Computed values

orthorhombic Al2GeO4F2 (Pnma, orthorhombic), O antisite on the F site | r2SCAN with HSE06 band edges (remark: further charges may be stable) | zero-phonon energy for electron capture at a centre of charge 0: 3.64 eV | E_rel (e⁻ capture at q = 0): 1.48 eV | average phonon energy for electron capture in charge state 0: 73 meV | S (Huang–Rhys, lower bound) for e⁻ capture at q = 0: 20.3 | classical nonradiative multiphonon (NMP) barrier for electron capture in charge state 0: 0.78 eV | free-to-bound emission peak (radiative electron capture, initial q = 0): 2.16 eV
SrRh2As2 (I4/mmm), (101) surface, ending in As over Rh | DFT-r2SCAN | workfunction: 4.25 eV
double perovskite Y2CoMnO6(10-1) surface, O termination above O and O | r2SCAN+U | Δz of surface O (positive away from the slab center): -0.17 Å
orthorhombic TaVO5(100) surface (Pnma, orthorhombic), O termination above V, from the bulk band edges | DFT-r2SCAN | ionization energy: 8.75 eV
tetragonal AgCuIn2Te4(110) surface (I-4, tetragonal), Te termination above AgIn, from the bulk band edges | r2SCAN+rVV10 | conduction band minimum below the vacuum level: 4.50 eV
monoclinic Ba2SnS4(010) surface (P21/c, monoclinic), S termination above S, from the bulk band edges | r2SCAN+rVV10 | conduction band minimum below the vacuum level: 3.55 eV
SrSnSi3O9 (P-6c2), Sn on Si's site, in the growth that favours it most | r2SCAN with HSE06 band edges | defect formation energy at the valence band maximum (q = 0): 2.17 eV | defect formation energy at the valence band maximum (q = -1): 7.16 eV | defect formation energy at the valence band maximum (q = -2): 12.15 eV
orthorhombic Ba5Si2N6 (P212121, orthorhombic), Ba vacancy, position 4a, x/a = 0.17, y/b = 0.74, z/c = 0.23 | r2SCAN with HSE06 band edges | number of unpaired electrons in the -1 charge state: 1 | number of unpaired electrons in the -2 charge state: 0.00